Task: estimate the GGA-PBEsol result for the (001) surface of BeTlBr3 (C2/m) (5.4 Å film).
Answer: theoretical direct band gap 3.789 eV

Q: What does BEEF-vdW give for ordered In₀.₅Al₀.₅Te (112̄0) (R3m, No. 160) (film thickness 8.1 Å)?
A: The theoretical direct band gap is 0.470 eV.

Q: What does HISS give for In6P5As (C2)?
A: The theoretical direct band gap is 1.561 eV and the m_h* (harmonic average over directions) is 0.181 m_0.

Task: estimate the HSE12 result for Bi1 H1 Sr1 Zn1 (112̄0) (P3m1, No. 156) (film thickness 13.5 Å).
Answer: theoretical direct band gap 1.952 eV

Q: What does HSE give for the (110) surface of NaAlSe2 (I-42d) (9.4 Å film)?
A: The theoretical direct band gap is 3.705 eV.

Task: estimate the HISS result for ordered In₀.₅Al₀.₅Se (010) (Cc, No. 9) (film thickness 8.7 Å).
Answer: theoretical direct band gap 2.890 eV

Task: estimate the HSE result for K3 Nb1 Se2 Te2 (110) (Fmm2, No. 42) (film thickness 16.2 Å).
Answer: theoretical direct band gap 2.115 eV

Task: estimate the HSE result for As1 Ga2 In2 N3 (112̄0) (R3m, No. 160) (film thickness 8.9 Å).
Answer: theoretical direct band gap 0.521 eV

Q: What does HISS give for the (010) surface of Cd5S3SeTe (Imm2) (4.3 Å film)?
A: The theoretical direct band gap is 2.654 eV.

Q: What does HSE give for ordered Mg₀.₅Cd₀.₅S (010) (Pna2₁, No. 33) (film thickness 12.2 Å)?
A: The theoretical direct band gap is 3.537 eV.

Task: estimate the GGA-PBEsol result for In1 Sc1 Se2 (112̄0) (R3m, No. 160) (film thickness 5.7 Å).
Answer: theoretical direct band gap 0.862 eV

Task: estimate the HSE result for CaCuAs (P-62m).
Answer: theoretical direct band gap 0.315 eV